{"formula": "an O vacancy with added S near the interface of amorphous La2O3 on amorphous SiO2", "case": "1.8 Å into the amorphous La2O3 from interface 1", "xc": "TASK", "remark": "one site in one model; shallow levels aren't counted; the passivant doesn't stay bonded at the defect; the defect moves or rebonds away from this site; includes a wider rearrangement of the stack; a more oxidized form may be more stable; its depth differs with its charge; a broken-symmetry spin state", "stable charge state at the VBM of amorphous La2O3 [e]": 6, "stable charge state at the CBM of amorphous La2O3 [e]": -2}